Simulation summary

According to r2SCAN+SOC, W3Cu2 (space group I4/mmm) has a DOS near E_F (about ±0.2 eV) of 0.645 states/eV per atom. At the evGW@r2SCAN level, monoclinic Cd2P2O7 (space group No. 12) shows a theoretical band gap of 6.43 eV. According to PBEsol, tetragonal ScAgSe2 (space group No. 113) has an elastic tensor component C13 of 56.33 GPa, an elastic tensor component C33 of 87.80 GPa, an elastic tensor component C44 of 39.03 GPa, a polycrystalline Poisson's ratio ν (Hill average) of 0.300, a longitudinal wave velocity of the polycrystalline aggregate of 4.222 km s⁻¹ and a S-wave velocity of the polycrystalline material of 2.256 km s⁻¹. According to r2SCAN+rVV10, tetragonal La2RuCuC (space group No. 123) has a volume per atom of 21.5 Å³/atom. According to PBE0, trigonal YTlGeI6 (space group No. 149) has a theoretical smallest direct gap of 4.227 eV. At the PBEsol level, tetragonal ordered Mg0.2Hg0.8S0.2Te0.8 (space group No. 119) (+0.75% biaxial strain parallel to (001)) shows a lowest optical phonon frequency at Γ (imaginary shown as negative) of 14.73 cm^-1. According to HSE06, tetragonal VCo3Al2 (space group No. 123) (+2.4% uniaxial deformation along [001]) (remark: doubtful: the run may have ended in a false, metastable or unconverged electronic or spin state) has a lowest optical phonon frequency at Γ (imaginary shown as negative) of -314.8 cm^-1. According to HSE06+D3(BJ), InSiTe2S (space group C2) (at 1 GPa) has a lowest optical phonon frequency at Γ (imaginary shown as negative) of 35.72 cm^-1. At the HISS level, orthorhombic W3Fe (space group No. 65) shows a DOS near E_F (about ±0.2 eV) of 0.353 states/eV per atom, a spin polarisation in the vicinity of the Fermi level of 43.37 % and a maximum site-projected spin moment of 3.021 Bohr magnetons. At the PBEsol+DMFT level, tetragonal MnGaSn (space group No. 107) (+1.5% biaxial strain parallel to (001)) shows a maximum PM-phase persistent d-shell moment of 3.190 Bohr magnetons and a max. instantaneous d moment of 3.410 Bohr magnetons. At the r2SCAN+D3(BJ) level, triclinic CuC2NH2Br (space group No. 2) (-1.2% biaxial strain parallel to (010)) shows a maximum first-shell bond length around hydrogen of 1.083 Å. According to r2SCAN, orthorhombic K3SbS2Se2 (space group No. 42) has a theoretical band gap of 2.24 eV. According to SCAN, triclinic SeTe2 (space group No. 1) (-0.5% biaxial strain parallel to (001)) has a theoretical smallest direct gap of 0.716 eV. According to HSE06, AuSi (space group Pnma) has a DOS near E_F (about ±0.2 eV) of 0.356 states/eV per atom. At the LDA level, rhombohedral ordered In0.8Al0.2P0.4Sb0.6 (space group No. 160) shows a theoretical band gap of 0.00 eV. At the HSE06+D3(BJ) level, Sb2Se2Te (space group R3m) (-1% uniaxial strain along [0001]) shows a theoretical smallest direct gap of 0.411 eV, a strain-induced change in total energy of 0.382 meV/atom and a uniaxial tensile stress (negative in compression) of -0.466 GPa.